Relaxed structures from a DFT study of these cases, among others:
- the reaction 1/2 S2(g) → S(surface) on initially bare Ru(0001), after adsorbing 1.3 S per nm²
- the reaction S(g) → S(surface) on initially bare Ru(0001), after adsorbing 1.3 S per nm²
- the reaction H2S(g) → S(surface) + H2(g) on initially bare Ru(0001), after adsorbing 1.3 S per nm²
- the removal of one surface atom as Ru(g) on initially bare Ru(0001), after adsorbing 1.3 S per nm²
- the removal of one surface atom as Ru(g) on bare Ru(0001)
- the reaction 1/2 S2(g) → S(surface) on initially bare Ru(0001), after adsorbing 4.0 S per nm²
- the reaction S(g) → S(surface) on initially bare Ru(0001), after adsorbing 4.0 S per nm²
- the reaction H2S(g) → S(surface) + H2(g) on initially bare Ru(0001), after adsorbing 4.0 S per nm²

They can include metastable forms and reference structures, such as a clean host or a free molecule. Learned potentials proposed many of the starting structures, and made any amorphous part.

The surface at one coverage (Ru60S), relaxed in r2SCAN+rVV10 with the first 24 atoms held:
61
Lattice="9.3427 0 0 -4.6713 8.091 0 0 0 28" pbc="T T F"
Ru 3.114 0 2
Ru 7.786 0 2
Ru 0.779 1.349 2
Ru 5.45 1.349 2
Ru -1.557 2.697 2
Ru 3.114 2.697 2
Ru 0.779 4.045 2
Ru 5.45 4.045 2
Ru -1.557 5.394 2
Ru 3.114 5.394 2
Ru -3.893 6.742 2
Ru 0.779 6.742 2
Ru 1.557 0 4.126
Ru 6.229 0 4.126
Ru -0.779 1.349 4.126
Ru 3.893 1.349 4.126
Ru 1.557 2.697 4.126
Ru 6.229 2.697 4.126
Ru -0.779 4.045 4.126
Ru 3.893 4.045 4.126
Ru -3.114 5.394 4.126
Ru 1.557 5.394 4.126
Ru -0.779 6.742 4.126
Ru 3.893 6.742 4.126
Ru 3.112 2.697 6.242
Ru -1.556 5.396 6.242
Ru 3.116 8.089 6.242
Ru 3.115 0.004 6.256
Ru 0.774 1.348 6.257
Ru 5.451 1.351 6.253
Ru 7.782 2.697 6.253
Ru 0.775 4.046 6.256
Ru 5.451 4.043 6.253
Ru 3.115 5.39 6.257
Ru -3.89 6.74 6.256
Ru 0.781 6.745 6.256
Ru 1.558 0 8.394
Ru 6.225 0.005 8.4
Ru 3.898 1.348 8.401
Ru -0.781 1.354 8.4
Ru 1.553 2.697 8.391
Ru 6.229 2.697 8.369
Ru -0.781 4.04 8.401
Ru 3.899 4.046 8.399
Ru 1.557 5.394 8.394
Ru 6.225 5.389 8.4
Ru -0.776 6.746 8.391
Ru 3.895 6.739 8.391
Ru 0.773 1.368 10.446
Ru 3.067 2.698 10.432
Ru 0.775 4.027 10.447
Ru -1.534 5.434 10.431
Ru 3.134 5.399 10.446
Ru 5.435 6.73 10.447
Ru 0.764 6.757 10.447
Ru -1.537 8.086 10.447
Ru 3.139 8.05 10.432
Ru 5.395 1.254 10.512
Ru -1.444 2.697 10.512
Ru 5.393 4.144 10.512
S 6.23 2.7 12.089

The surface at one coverage (Ru60S3), relaxed in r2SCAN+rVV10 with the first 24 atoms held:
63
Lattice="9.3427 0 0 -4.6713 8.091 0 0 0 28" pbc="T T F"
Ru 3.114 0 2
Ru 7.786 0 2
Ru 0.779 1.349 2
Ru 5.45 1.349 2
Ru -1.557 2.697 2
Ru 3.114 2.697 2
Ru 0.779 4.045 2
Ru 5.45 4.045 2
Ru -1.557 5.394 2
Ru 3.114 5.394 2
Ru -3.893 6.742 2
Ru 0.779 6.742 2
Ru 1.557 0 4.126
Ru 6.229 0 4.126
Ru -0.779 1.349 4.126
Ru 3.893 1.349 4.126
Ru 1.557 2.697 4.126
Ru 6.229 2.697 4.126
Ru -0.779 4.045 4.126
Ru 3.893 4.045 4.126
Ru -3.114 5.394 4.126
Ru 1.557 5.394 4.126
Ru -0.779 6.742 4.126
Ru 3.893 6.742 4.126
Ru 0.779 1.349 6.214
Ru 5.45 4.046 6.214
Ru 0.779 6.743 6.214
Ru 3.116 0.003 6.258
Ru 5.447 1.349 6.259
Ru -1.556 2.7 6.258
Ru 3.116 2.694 6.259
Ru 0.775 4.045 6.259
Ru -1.556 5.391 6.259
Ru 3.116 5.397 6.258
Ru 5.447 6.743 6.259
Ru 3.116 8.088 6.259
Ru 6.234 0.011 8.399
Ru 3.892 1.348 8.383
Ru 8.553 1.348 8.399
Ru 1.563 2.708 8.399
Ru 6.233 2.688 8.399
Ru -0.779 4.045 8.383
Ru 3.882 4.045 8.399
Ru -3.108 5.405 8.399
Ru 1.562 5.385 8.399
Ru -0.789 6.742 8.399
Ru 3.892 6.742 8.383
Ru -3.11 8.082 8.399
Ru 0.779 1.349 10.406
Ru 5.45 4.047 10.406
Ru 0.779 6.744 10.406
Ru 7.738 0.084 10.505
Ru 5.546 1.349 10.505
Ru 7.739 2.617 10.503
Ru 3.067 2.781 10.505
Ru 0.875 4.046 10.505
Ru 3.068 5.314 10.503
Ru -1.605 5.478 10.505
Ru -3.797 6.743 10.505
Ru -1.603 8.011 10.503
S 3.893 1.35 12.118
S -0.778 4.047 12.118
S 3.893 6.744 12.118

The surface at one coverage (Ru60S4), relaxed in r2SCAN+rVV10 with the first 24 atoms held:
64
Lattice="9.3427 0 0 -4.6713 8.091 0 0 0 28" pbc="T T F"
Ru 3.114 0 2
Ru 7.786 0 2
Ru 0.779 1.349 2
Ru 5.45 1.349 2
Ru -1.557 2.697 2
Ru 3.114 2.697 2
Ru 0.779 4.045 2
Ru 5.45 4.045 2
Ru -1.557 5.394 2
Ru 3.114 5.394 2
Ru -3.893 6.742 2
Ru 0.779 6.742 2
Ru 1.557 0 4.126
Ru 6.229 0 4.126
Ru -0.779 1.349 4.126
Ru 3.893 1.349 4.126
Ru 1.557 2.697 4.126
Ru 6.229 2.697 4.126
Ru -0.779 4.045 4.126
Ru 3.893 4.045 4.126
Ru -3.114 5.394 4.126
Ru 1.557 5.394 4.126
Ru -0.779 6.742 4.126
Ru 3.893 6.742 4.126
Ru 7.789 0.005 6.232
Ru 0.781 4.051 6.232
Ru 0.777 1.347 6.256
Ru 5.455 1.347 6.255
Ru 3.11 2.7 6.255
Ru 7.785 2.695 6.256
Ru 5.445 4.038 6.273
Ru -1.553 5.392 6.255
Ru 3.113 5.393 6.256
Ru 0.778 6.741 6.256
Ru 5.446 6.746 6.255
Ru -1.562 8.083 6.273
Ru 1.556 0.006 8.404
Ru 3.893 1.348 8.363
Ru 8.562 1.345 8.397
Ru 1.545 2.701 8.371
Ru 6.234 2.7 8.404
Ru -0.769 4.037 8.371
Ru 3.892 4.052 8.404
Ru -3.115 5.394 8.363
Ru 1.555 5.391 8.398
Ru -0.773 6.745 8.404
Ru 3.88 6.747 8.371
Ru 1.567 8.082 8.371
Ru 7.791 0.01 10.475
Ru 5.395 1.343 10.459
Ru 0.815 1.383 10.478
Ru 3.136 2.647 10.459
Ru -1.546 2.745 10.478
Ru 5.422 3.998 10.5
Ru 0.784 4.056 10.475
Ru -1.612 5.388 10.459
Ru 3.151 5.428 10.478
Ru 5.472 6.692 10.459
Ru 0.79 6.791 10.478
Ru -1.584 8.044 10.5
S -0.761 1.379 12.161
S 4.649 2.658 12.224
S 1.575 5.425 12.161
S -2.358 6.704 12.224

The surface at one coverage (Ru60S6), relaxed in r2SCAN+rVV10 with the first 24 atoms held:
66
Lattice="9.3427 0 0 -4.6713 8.091 0 0 0 28" pbc="T T F"
Ru 3.114 0 2
Ru 7.786 0 2
Ru 0.779 1.349 2
Ru 5.45 1.349 2
Ru -1.557 2.697 2
Ru 3.114 2.697 2
Ru 0.779 4.045 2
Ru 5.45 4.045 2
Ru -1.557 5.394 2
Ru 3.114 5.394 2
Ru -3.893 6.742 2
Ru 0.779 6.742 2
Ru 1.557 0 4.126
Ru 6.229 0 4.126
Ru -0.779 1.349 4.126
Ru 3.893 1.349 4.126
Ru 1.557 2.697 4.126
Ru 6.229 2.697 4.126
Ru -0.779 4.045 4.126
Ru 3.893 4.045 4.126
Ru -3.114 5.394 4.126
Ru 1.557 5.394 4.126
Ru -0.779 6.742 4.126
Ru 3.893 6.742 4.126
Ru 7.784 0.005 6.225
Ru 5.455 1.35 6.225
Ru 3.115 2.699 6.24
Ru 0.777 4.05 6.225
Ru -1.552 5.395 6.225
Ru -3.892 6.745 6.24
Ru 0.775 1.35 6.271
Ru -1.554 2.703 6.254
Ru 5.453 4.043 6.271
Ru 3.111 5.395 6.271
Ru 0.782 6.748 6.254
Ru -1.554 8.089 6.271
Ru 1.577 0.034 8.398
Ru 3.913 1.342 8.373
Ru 8.544 1.35 8.361
Ru 1.541 2.711 8.373
Ru 6.24 2.681 8.361
Ru -0.792 4.022 8.397
Ru 3.913 4.08 8.398
Ru -3.094 5.387 8.373
Ru 1.537 5.396 8.361
Ru -0.767 6.726 8.361
Ru 3.877 6.756 8.373
Ru 1.543 8.067 8.397
Ru 7.776 -0.001 10.444
Ru 5.454 1.34 10.444
Ru 3.105 2.68 10.383
Ru 0.769 4.045 10.444
Ru -1.553 5.385 10.444
Ru 5.44 6.726 10.383
Ru 3.111 0.083 10.579
Ru 0.852 1.387 10.579
Ru -1.54 2.727 10.624
Ru 5.447 4.129 10.579
Ru 3.188 5.433 10.579
Ru 0.796 6.772 10.624
S 8.599 1.192 12.186
S 2.45 1.547 12.241
S 6.076 2.649 12.186
S 1.592 5.238 12.186
S 4.786 5.592 12.241
S -0.931 6.694 12.186

The surface at one coverage (Ru60S9), relaxed in r2SCAN+rVV10 with the first 24 atoms held:
69
Lattice="9.3427 0 0 -4.6713 8.091 0 0 0 28" pbc="T T F"
Ru 3.114 0 2
Ru 7.786 0 2
Ru 0.779 1.349 2
Ru 5.45 1.349 2
Ru -1.557 2.697 2
Ru 3.114 2.697 2
Ru 0.779 4.045 2
Ru 5.45 4.045 2
Ru -1.557 5.394 2
Ru 3.114 5.394 2
Ru -3.893 6.742 2
Ru 0.779 6.742 2
Ru 1.557 0 4.126
Ru 6.229 0 4.126
Ru -0.779 1.349 4.126
Ru 3.893 1.349 4.126
Ru 1.557 2.697 4.126
Ru 6.229 2.697 4.126
Ru -0.779 4.045 4.126
Ru 3.893 4.045 4.126
Ru -3.114 5.394 4.126
Ru 1.557 5.394 4.126
Ru -0.779 6.742 4.126
Ru 3.893 6.742 4.126
Ru 7.775 0.003 6.236
Ru 0.78 1.345 6.247
Ru 5.458 1.34 6.236
Ru 3.117 2.705 6.25
Ru 5.447 4.045 6.247
Ru 0.784 4.057 6.244
Ru -1.55 5.405 6.244
Ru -3.888 6.749 6.25
Ru 0.781 6.747 6.249
Ru -1.554 2.702 6.261
Ru 3.105 5.381 6.257
Ru -1.564 8.077 6.257
Ru 1.585 0.01 8.407
Ru 3.796 1.338 8.353
Ru -0.732 1.42 8.362
Ru 1.563 2.706 8.368
Ru 6.267 2.773 8.362
Ru -0.78 4.043 8.388
Ru 3.888 4.074 8.407
Ru -3.11 5.404 8.368
Ru 1.554 5.399 8.38
Ru -0.773 6.742 8.38
Ru 3.932 6.654 8.353
Ru 1.515 8.018 8.442
S 5.343 1.434 9.876
S 3.242 8.041 9.875
Ru 0.833 4.073 10.43
Ru -1.56 5.455 10.43
Ru 0.793 1.451 10.501
Ru 3.044 2.733 10.507
Ru 5.531 4.109 10.501
Ru -3.826 6.7 10.508
Ru 3.018 0.055 10.784
Ru 3.21 5.338 10.784
Ru -1.463 2.861 10.867
Ru 0.81 6.796 11.332
Ru 8.006 0.063 11.998
Ru 5.395 1.571 11.998
S 1.609 4.902 12.358
S -1.231 6.542 12.358
S 3.159 1.634 12.511
S -0.148 1.921 12.537
S 6.41 3.529 12.537
S 4.506 6.249 12.511
S 1.473 7.945 13.284

The surface at one coverage (Ru60S12), relaxed in r2SCAN+rVV10 with the first 24 atoms held:
72
Lattice="9.3427 0 0 -4.6713 8.091 0 0 0 28" pbc="T T F"
Ru 3.114 0 2
Ru 7.786 0 2
Ru 0.779 1.349 2
Ru 5.45 1.349 2
Ru -1.557 2.697 2
Ru 3.114 2.697 2
Ru 0.779 4.045 2
Ru 5.45 4.045 2
Ru -1.557 5.394 2
Ru 3.114 5.394 2
Ru -3.893 6.742 2
Ru 0.779 6.742 2
Ru 1.557 0 4.126
Ru 6.229 0 4.126
Ru -0.779 1.349 4.126
Ru 3.893 1.349 4.126
Ru 1.557 2.697 4.126
Ru 6.229 2.697 4.126
Ru -0.779 4.045 4.126
Ru 3.893 4.045 4.126
Ru -3.114 5.394 4.126
Ru 1.557 5.394 4.126
Ru -0.779 6.742 4.126
Ru 3.893 6.742 4.126
Ru 7.789 0.022 6.245
Ru 3.13 2.685 6.206
Ru 7.789 2.687 6.239
Ru 5.436 4.028 6.236
Ru 0.788 4.063 6.222
Ru -1.533 5.41 6.222
Ru -3.889 6.748 6.23
Ru 0.769 6.748 6.237
Ru 0.755 1.327 6.258
Ru 5.443 1.348 6.258
Ru 3.113 5.393 6.26
Ru -1.557 8.089 6.251
Ru 1.592 2.733 8.26
Ru 3.873 4.019 8.344
Ru -0.733 4.108 8.29
Ru -3.088 5.347 8.296
Ru 3.917 1.341 8.43
Ru 6.152 2.71 8.407
Ru 1.555 5.373 8.39
Ru 3.872 6.707 8.378
Ru -3.079 8.055 8.429
Ru 1.475 8.089 8.355
Ru -0.784 1.397 8.539
Ru -0.76 6.739 8.46
S -1.697 3.047 10.023
S 5.403 6.398 10.03
S 2.925 7.983 10.036
S 1.042 1.496 10.113
Ru 3.014 2.709 10.473
Ru 3.138 0.064 10.584
S 1.893 4.772 10.643
Ru -1.517 5.376 10.611
Ru 5.371 4.139 10.653
Ru 0.746 6.862 10.659
Ru 5.264 1.42 10.952
Ru -3.438 6.7 12.14
Ru 7.72 0.105 12.28
Ru 7.475 3.086 12.254
Ru 0.431 4.545 12.283
Ru 0.739 1.879 12.408
Ru 3.139 4.3 12.518
S 5.097 2.985 12.606
S 0.838 7.928 12.668
S 2.425 0.391 12.828
S -1.689 5.269 12.942
S 3.911 6.299 13.133
S 8.309 1.641 13.828
S 1.546 3.492 13.937
